Calculated properties

Formula	Symmetry	Theory	Result
BaPdPt2	R-3m	r2SCAN	ρ 12.99 g cm⁻³; energy relative to competing phases -2 meV/atom; cohesive energy 5.06 eV per atom; electronic density of states at the Fermi level N(E_F) 0.64 per eV per atom
InBO2	R-3c	r2SCAN	ρ 4.04 g cm⁻³; energy relative to competing phases 187 meV/atom; cohesive energy 5.39 eV per atom